Simulation summary

V-phase Sc2AlSi2 | r2SCAN+rVV10 | highest ⁴⁵Sc NQR frequency: 2.05 MHz
ScNiP in Pnma | r2SCAN+rVV10 | highest ⁴⁵Sc NQR frequency: 1.27 MHz
ScRu3Si2 in P6/mmm | r2SCAN+rVV10 | highest ⁴⁵Sc NQR frequency: 0.33 MHz